DFT results

| Crystal | System | Functional | Mean length of its Si-Si bonds to the surface (before the kick) [Å] | Si-F bond length within the group (before the kick) [Å] | net charge of the group from Bader analysis before the impulse [e] |
|---|---|---|---|---|---|
| Si(100)-(2×1), with one H on each dimer atom, then modified (H replaced by F: 1.7 per nm²) | recoil ejection of SiF from the surface, kick along the outward normal to the group SiF as a whole, which has 3 Si-Si bonds to the surface and whose Si lies 1.51 Å below the highest atom, 1.18 nm² cell at 0 K | r2SCAN | 2.37 | 1.62 | -0.09 |